First-principles data

At the r²SCAN level, the 42 Zn atoms in amorphous multicomponent oxide with In, Ga and Zn cations in a mole ratio of 1:3:6 (defect-free, melt-quenched sample 2) (remark: such values missed their lab check; a learned potential made the glass) shows an avg. ⁶⁷Zn QCC magnitude (C_Q, all sites) of 21.7 MHz, a mean absolute ⁶⁷Zn quadrupolar coupling constant C_Q over the 28 sites coordinated by 4 O atoms of 22.2 MHz and a mean absolute ⁶⁷Zn quadrupolar coupling constant C_Q over the 12 sites coordinated by 5 O atoms of 15.4 MHz.